B2GP-PLYP-D3(BJ)//ωB97X-D3(BJ) predicts that the gas-phase dissociative electron attachment e⁻ + phenol → C6H5O⁻ (SMILES Oc1[c]cccc1) + H (remark: not checked against measurements) has a thermochemical threshold Eth(0 K) of 3.10 eV. PBE0-D3(BJ)//ωB97X-D3(BJ) gives the gas-phase dissociative electron attachment e⁻ + GaMe2(Me-amd) → GaMe2⁻ + Me-amd (Me-amd: N,N'-dimethylacetamidinato) (remark: not checked against measurements) a thermochemical threshold Eth(0 K) of 3.15 eV. CCSD(T)//ωB97X-D3(BJ) predicts that the gas-phase dissociative electron attachment e⁻ + TiCpH → TiCp⁻ + H (remark: not checked against measurements; a ground state's spin is unsure) has a thermochemical threshold Eth(0 K) of 2.61 eV. B2GP-PLYP-D3(BJ)//ωB97X-D3(BJ) gives the gas-phase ion-pair formation e⁻ + GaCl2(StBu) → GaCl2⁻ + StBu⁺ (rearranged) + e⁻ (remark: not checked against measurements) a thermochemical threshold Eth(0 K) of 6.71 eV. ωB97M-V//ωB97X-D3(BJ) gives the gas-phase ion-pair formation e⁻ + Mo(NtBu)Me2 → MoMe2⁻ + NtBu⁺ (rearranged) + e⁻ (remark: not checked against measurements; a ground state's spin is unsure) a thermochemical threshold Eth(0 K) of 9.89 eV. B2GP-PLYP-D3(BJ)//ωB97X-D3(BJ) gives the gas-phase dissociative electron attachment e⁻ + Ni(CO)2(NMe3) → Ni(CO)2⁻ + NMe3 (remark: not checked against measurements; the double hybrid and the other functionals disagree; spin-contaminated) a thermochemical threshold Eth(0 K) of 2.69 eV. B2GP-PLYP-D3(BJ)//ωB97X-D3(BJ) gives the gas-phase dissociative electron attachment e⁻ + ReO3H → ReO3 + H⁻ (remark: not checked against measurements) a thermochemical threshold Eth(0 K) of 2.97 eV. r2SCAN-D4//ωB97X-D3(BJ) gives the gas-phase dissociative electron attachment e⁻ + [CuH]2 → CuH⁻ + CuH (remark: not checked against measurements) a thermochemical threshold Eth(0 K) of 0.88 eV. ωB97M-V//ωB97X-D3(BJ) gives the electron-induced ion-pair dissociation of gaseous SiH2(PH3) into PH3⁺ and SiH2⁻ (remark: not checked against measurements) a thermochemical threshold Eth(0 K) of 9.79 eV. B2GP-PLYP-D3(BJ)//ωB97X-D3(BJ) gives the gas-phase ion-pair formation e⁻ + disilazane → SiH3NHSiH2⁺ + H⁻ + e⁻ (remark: not checked against measurements) a thermochemical threshold Eth(0 K) of 9.81 eV. ωB97M-V//ωB97X-D3(BJ) predicts that the gas-phase dissociative electron attachment e⁻ + Ir(MeCp)(C2H4)2 → Ir(C2H4)2⁻ + MeCp (remark: not checked against measurements) has a thermochemical threshold Eth(0 K) of 3.05 eV. PBE0-D3(BJ)//ωB97X-D3(BJ) predicts that BO⁻ formation by electron attachment to gas-phase BO2 with loss of a neutral oxygen atom (remark: not checked against measurements) has a thermochemical threshold Eth(0 K) of 3.25 eV.